DFT results

| compound | system | method | remark | result |
|---|---|---|---|---|
| Si(111), with one F on each top Si atom | etch step (*Si)SiF3 → *SiF + SiF2(g) (SiF2 leaving; once the site has reacted with 2 F2), 1.15 nm² cell | r²SCAN+rVV10 | an adsorbed atom starts beneath the surface; the saddle may be that of another motion | ZPE correction to the activation energy -0.04 eV |
| otherwise H-covered 4H-SiC(0001) with bilayer steps | reaction CH3* + H* → CH4(g) (recombinative desorption) at an atom of a step's edge and the lower terrace's nearest (C-CH3 and Si-H), 2.62 nm² cell | r²SCAN+rVV10 | - | zero-point energy correction to the activation energy -0.27 eV |
| W(110) + 3.5 F nm⁻² (terrace) | etch step *WOF3 + *F → WOF4(g) (the W is an adatom, and takes F from the terrace), lateral cell area of 1.13 nm² | r²SCAN+rVV10 | - | ZPE correction to the activation energy -0.01 eV; ΔE_ZPE for the reaction to the separated products 0.00 eV |
| otherwise clean Ge(001)-2×1, strained by +1.5% in its plane | reaction SiH2* → SiH* + H* (decomposition of an adsorbed fragment; the group's H moves to a surface Ge atom that is bonded to its site) bridging neighbouring atoms of two dimers in one row (Ge and Ge), 2.64 nm² cell | r²SCAN+rVV10 | - | zero-point energy correction to the activation energy -0.09 eV |
| clean Si(001)-2×1 at an in-plane strain of −3.0% | reaction Sn (second layer) + Si (top layer) → Sn (top layer) + Si (second layer) (direct exchange between the top two layers; the two bonded atoms swap places directly, with no adatom or vacancy to help), 2.22 nm² slab cell | r²SCAN+rVV10 | - | zero-point energy correction to the activation energy -0.02 eV; ZPE correction to the reaction energy 0.01 eV |
| amorphous InGaZnO4 with 6.9×10¹⁴ OH/cm² | reaction O-TiCl3* + H2O → O-TiCl2(OH)* + HCl (co-reactant's ligand exchange; following O-H* + TiCl4 → O-TiCl3* + HCl; the grafted Ti is bonded to one O and one OH of the surface), 1.16 nm² slab cell | r²SCAN+rVV10 | one patch of a glass that a learned potential made | zero-point vibrational contribution to the activation energy out of the adsorbed precursor state -0.01 eV; zero-point energy correction to the transition-state energy relative to the separated reactants 0.09 eV; ZPE contribution to the adsorption energy of the precursor state before reaction 0.10 eV; zero-point energy correction to the reaction energy from the separated reactants to the separated products -0.04 eV |
| otherwise clean silicon (001) surface with 2×1 periodicity and a single gallium atom immediately below the reaction site | reaction H* + H* → H2(g) (recombinative desorption) at the two atoms of one dimer (Si-H and Si-H), 2.36 nm² slab cell | r²SCAN+rVV10 | - | zero-point energy correction to the activation energy -0.10 eV; ZPE contribution to the reaction energy, taken to the separated products -0.16 eV |
| clean GaN(0001)-(2×2) with Ga adatoms | reaction Al(CH3)3(g) → Al(CH3)2* + CH3* (dissociative adsorption; Al(CH3)2 goes to the Ga rest atom and CH3 to the Ga adatom) at an adatom and the nearest rest atom (bare Ga and bare Ga), 1.05 nm² slab cell | r²SCAN+rVV10 | the saddle covers only a later part of the step | ZPE correction to the activation barrier, measured from the start of the path -0.01 eV; zero-point energy correction to the transition-state energy relative to the separated reactants 0.01 eV |